First-principles data

At the HISS level, interstitial oxygen near the interface between amorphous Al₂O₃ and the underlying amorphous InGa₃Zn₂O₈ (1.9 Å into the amorphous InGa3Zn2O8 from interface 1, bonded to 2 Ga + 1 Zn at charge +1, bonded to 1 Ga + 1 In + 1 Zn at charge -2) (remark: one site in one model; a metastable level in HSE06; the glass itself may hold the carrier; the defect moves or rebonds away from this site; its depth differs with its charge; the same calculation in HSE06 missed its lab check) shows a thermodynamic charge-state transition energy (0/-1) measured from the valence band top of amorphous InGa₃Zn₂O₈ of 3.14 eV.